Calculated properties

The reaction O-H* + Mo(NtBu)2(NMe2)2 → O-Mo(NtBu)(NHtBu)(NMe2)2* (Mo(NtBu)2(NMe2)2 = bis(tert-butylimido)bis(dimethylamido)molybdenum) on SiOCH, modeled as methylated amorphous SiO2 with 2.8 Si-CH3 and 1.4 OH per nm² (1.45 nm² cell) was studied in r2SCAN+rVV10 (remark: one patch of a glass that a learned potential made; the slab may have a lower form), where its H–N bond length of the newly formed bond in the product equals 1.01 Å and its Mo–O bond length of the newly formed bond in the product equals 2.08 Å.
Within r2SCAN+rVV10, the reaction iPrOH → C3H7O* + H* (by C-H scission, with the H going to the surface's N; iPrOH = isopropanol) on pristine (100) surface of TiN (1.16 nm² cell) (remark: its electronic state is in doubt) is found to have a H–N bond length of the newly formed bond in the product of 1.03 Å.
Within r2SCAN+rVV10, the reaction CF3COOH → O2CCF3* + H* (opening one of the surface's Si-N bonds) on amorphous Si3N4 film surface with NH2 and NH site densities of 4.3 and 4.3 nm⁻², respectively (1.16 nm² cell) (remark: its edge-sharing tetrahedra may be unusually reactive; one patch of a glass that a learned potential made; the slab has a lower form) is found to have a H–N bond length of the newly formed bond in the product of 1.01 Å and an O–Si bond length of the newly formed bond in the product of 1.75 Å.
Within r2SCAN+rVV10, the reaction OH* → O* + H* (decomposition of an adsorbed fragment; the group's H moves to a surface N atom that is three or more bonds from its site, and its O atom bonds to a surface Ga atom that is two bonds from its site) at two bonded surface atoms (Ga-OH and N-H) on otherwise clean GaN(11-20) (1.14 nm² cell) is found to have a new H-N bond length in the product of 1.03 Å and a new O-Ga bond length in the product of 1.98 Å.
Within r2SCAN+rVV10, the reaction NH2* → NH* + H* (decomposition of an adsorbed fragment; the group's H moves to a surface N atom that is three or more bonds from its site, and its N atom bonds to a surface Al atom that is two bonds from its site) at two bonded surface atoms (Al-NH2 and N-H) on otherwise clean AlN(11-20) (1.07 nm² cell) is found to have a new H-N bond length in the product of 1.02 Å and a new N-Al bond length in the product of 1.94 Å.